crystal  symmetry  functional  remark  onset of direct absorption at 1 per μm [eV]  calculated onset above band gap [eV]  onset of direct absorption at 10 per μm [eV]  direct absorption at 589 nm [per μm]  efficiency of an ideal solar cell 0.5 μm thick by direct absorption [%]
Cs<sub>6</sub>CdS<sub>4</sub>  P6<sub>3</sub>mc, hexagonal  r2SCAN+rVV10 shifted to the HSE06 gap  -  2.98  0.18  3.85  0.00  4.5
bismuth scandate (BiScO<sub>3</sub>)  C2/m, monoclinic  r2SCAN shifted to the HSE06 gap  -  4.01  0.70  4.08  0.00  0.0
Cs<sub>3</sub>Mn<sub>2</sub>SnBr<sub>9</sub>  P-3m1, trigonal  r2SCAN+U+rVV10 shifted to the HSE06 gap  -  3.40  0.45  3.51  0.00  1.4
C12H8ClN3OS  P-1  r2SCAN+rVV10 shifted to the HSE06 gap  -  3.72  0.05  3.72  0.00  0.5
KSrBiCl<sub>6</sub>  P-31c, trigonal  r2SCAN+rVV10 shifted to the HSE06 gap  -  5.30  0.02  5.34  0.00  0.0
boron trifluoride (BF<sub>3</sub>)  P2<sub>1</sub>/c, monoclinic  r2SCAN+rVV10 shifted to the HSE06 gap  -  11.86  0.94  12.34  0.00  0.0
C9H4CoN2O4  P21/c  r2SCAN+rVV10 shifted to the HSE06 gap  -  4.22  0.16  5.24  0.00  0.0
Li<sub>5</sub>PuSe<sub>4</sub>  Immm, orthorhombic  r2SCAN shifted to the HSE06 gap  -  3.37  0.53  4.04  0.00  2.5
Ca<sub>3</sub>SiN<sub>3</sub>H  C2/c, monoclinic  r2SCAN shifted to the HSE06 gap  -  3.72  0.19  4.02  0.00  0.5
LiLa<sub>3</sub>SiS<sub>7</sub>  P6<sub>3</sub>, hexagonal  r2SCAN shifted to the HSE06 gap  -  3.36  0.57  3.72  0.00  2.6
RbAgMgS<sub>2</sub>  Cmme, orthorhombic  r2SCAN+rVV10 shifted to the HSE06 gap  -  3.40  0.21  4.18  0.00  1.7
rubidium tetrafluoroaurate (RbAuF<sub>4</sub>)  I4/mcm, tetragonal  r2SCAN shifted to the HSE06 gap  -  5.14  0.43  6.76  0.00  0.0
Nd(HSeO3)(SeO3)·2H2O  P212121  r2SCAN+rVV10 shifted to the HSE06 gap  4f levels left out  6.16  0.12  6.23  0.00  0.0
CaGe(BO<sub>3</sub>)<sub>2</sub>  R-3, rhombohedral  r2SCAN shifted to the HSE06 gap  -  6.95  0.25  7.62  0.00  0.0
AgNiFeF<sub>6</sub>  P-31c, trigonal  r2SCAN+U shifted to the HSE06 gap  -  3.27  0.05  3.33  0.00  1.7
Na<sub>3</sub>LaBi<sub>2</sub>S<sub>6</sub>  C2/m, monoclinic  r2SCAN shifted to the HSE06 gap  -  3.29  0.33  3.44  0.00  2.3
Cs2Mo5O16  C2/c  r2SCAN shifted to the HSE06 gap  -  4.62  0.24  4.96  0.00  0.0
Fr<sub>3</sub>NaCl<sub>4</sub>  Amm2, orthorhombic  r2SCAN+rVV10 shifted to the HSE06 gap  -  5.67  0.05  6.93  0.00  0.0
alpha-lithium hexafluorovanadate(III)  -  r2SCAN+U shifted to the HSE06 gap  -  7.17  3.49  7.39  0.00  0.1
Cs2KMn3Cl9  R3m  r2SCAN+U+rVV10 shifted to the HSE06 gap  -  5.30  0.00  6.05  0.00  0.0
KDySe2  R-3m  r2SCAN+rVV10 shifted to the HSE06 gap  4f levels left out  3.58  0.88  3.67  0.00  0.7
KNa2CeBr6  R3  r2SCAN+U shifted to the HSE06 gap  -  6.25  1.39  6.45  0.00  0.0
Cs<sub>2</sub>NaAg<sub>3</sub>F<sub>12</sub>  R-3, rhombohedral  r2SCAN shifted to the HSE06 gap  -  3.97  0.11  4.32  0.00  0.0
Th(NO<sub>3</sub>)<sub>2</sub>(OH)<sub>2</sub>·2H<sub>2</sub>O  C2/c, monoclinic  r2SCAN+rVV10 shifted to the HSE06 gap  -  5.71  0.18  6.14  0.00  0.0